{"formula": "rhombohedral lanthanum yttrium aluminum oxide LaYAl2O6", "sg": "R32, rhombohedral", "case": "(0001)-plane biaxial strain: +2.4%, cell clamped out of plane", "xc": "PBE0@PBE", "calculated band gap [eV]": 7.44}
{"formula": "tetragonal Zr2GeSiO8", "sg": "I-4, tetragonal", "xc": "GW (G₀W₀@PBE)", "calculated band gap [eV]": 5.82}